At the ωB97M-V//ωB97X-D3(BJ) level, gaseous AsH(vinyl)⁺ (cation of: hydrido(vinyl)arsenic) shows a ground state multiplicity M of 1.
At the ωB97M-V//ωB97X-D3(BJ) level, gaseous V(OiPr)2⁻ (anion of: diisopropoxovanadium) shows a ground state multiplicity M of 3.
According to ωB97M-V//ωB97X-D3(BJ), gaseous Co(SiH3)(CO)⁺ (cation of: carbonyl(silyl)cobalt) (remark: spin-contaminated) has a ground state multiplicity M of 2.
According to ωB97M-V//ωB97X-D3(BJ), gaseous Zr(OH)2⁺ (cation of: dihydroxozirconium) has a ground state multiplicity M of 2.
According to ωB97M-V//ωB97X-D3(BJ), gaseous IrOCl (name: chlorooxoiridium) has a ground state multiplicity M of 1.
At the ωB97M-V//PBE0-D3(BJ) level, gaseous Cr(CO)5(NH3) shows an electronic ground-state spin multiplicity of 1.
According to ωB97M-V//ωB97X-D3(BJ), gaseous SeO(OH)⁺ (cation of: hydroxooxoselenium) has a ground state multiplicity M of 1.
At the ωB97M-V//ωB97X-D3(BJ) level, gaseous B(NMe3)⁺ (cation of: (trimethylamine)boron) shows a ground state multiplicity M of 1.
At the ωB97M-V//ωB97X-D3(BJ) level, gaseous Rh(C5Me5)⁺ (cation of: (pentamethylcyclopentadienyl)rhodium) shows a ground state multiplicity M of 2.
At the ωB97M-V//ωB97X-D3(BJ) level, gaseous TiCl(OMe)⁺ (cation of: chloro(methoxo)titanium) shows a ground state multiplicity M of 2.
According to ωB97M-V//ωB97X-D3(BJ), gaseous CoMe(CO)3⁺ (cation of: tricarbonyl(methyl)cobalt) has a ground state multiplicity M of 2.
According to ωB97M-V//PBE0-D3(BJ), gaseous Ir(dmp)3 (dmp: 3-dimethylaminopropyl) has an electronic ground-state spin multiplicity of 1.
At the ωB97M-V//ωB97X-D3(BJ) level, gaseous MoF2(OH)⁻ (anion of: difluoro(hydroxo)molybdenum) (remark: a ground state's spin is unsure) shows a ground state multiplicity M of 3.
According to ωB97M-V//ωB97X-D3(BJ), gaseous ReCl5⁻ (anion of: rhenium pentachloride) has a ground state multiplicity M of 4.
At the ωB97M-V//ωB97X-D3(BJ) level, gaseous TaCl3(NMe2)⁻ (anion of: trichloro(dimethylamido)tantalum) (remark: a ground state's spin is unsure; spin-contaminated) shows a ground state multiplicity M of 1.
According to ωB97M-V//PBE0-D3(BJ), gaseous MnH(CO)5 has an electronic ground-state spin multiplicity of 1.